1. ordered Hf$_{0.5}$Zr$_{0.5}$O$_2$ [No. 7], point defect C$_{O}$, initial O site with Hf×2, Zr×2 at ⟨d⟩ = 2.19 Å, final O site after gaining an electron with Hf×2, Zr×2 at ⟨d⟩ = 2.19 Å, spin moment 0 μB at q = +4, 1 μB at q = +3, metastable configuration for q = +3: r²SCAN + one-dimensional multiphonon theory with HSE06 coupling (remark: it has rearranged away from the named sites; the carrier changes its orbital on the way; from an extrapolated curve; near or past the s-wave limit, so it only shows fast capture; such values missed their lab check badly, and real capture can be far faster) direct MPE electron capture cross section at 300 K (initial charge +4) 1.5e-12 cm²
2. α-cristobalite SiO$_2$(101) with a single-silanol density of 4.9 nm⁻², reaction Si-O-H* + SiH3(NiPr2) → Si-O-SiH3* + HNiPr2 (next cycle's ligand exchange; following O-H* + SiCl4 → O-SiCl3* + HCl and then O-SiCl3* + H2O → O-SiCl2(OH)* + HCl and then O-SiCl2(OH)* + H2O → O-SiCl(OH)2* + HCl and then O-SiCl(OH)2* + H2O → O-Si(OH)3* + HCl; the grafted Si is bonded to one O of the surface), 1.63 nm² surface cell: HSE06-D3(BJ)//r²SCAN+rVV10 (remark: the saddle covers only part of the step) theoretical thin-slab band gap including surface states at the transition state 6.67 eV
3. hexagonal boron nitride, V$_{B}$–O$_{N}$, C_2v configuration in charge state 0, lattice parameters fixed to experiment: DFT-r2SCAN interatomic distance d_O–B from the defect O, averaged over 2 adjacent B atoms 1.388 Å, total spin moment m$_{spin}$ 2 Bohr magnetons
4. HfO2 [Pca21], F on O's site next to Mg on Hf's site, charge 0, spin 1/2, on the O site with 3 Hf at a mean 2.10 Å, about C1 symmetry, nucleus: Hf with 7 O at 2.02 to 2.24 Å, 2.24 Å from the atom with the most spin: DD-PBE0 on HSE06 geometries (remark: this charge is never the stable one; the electron may be partly the host's own; the isotropic part lacks core polarization) ¹⁷⁷Hf Fermi contact hyperfine interaction -15.4 MHz, ¹⁷⁷Hf dipolar HFC A$_{dip}$ (A∥ = A$_{iso}$ + 2A_dip) 0.31 MHz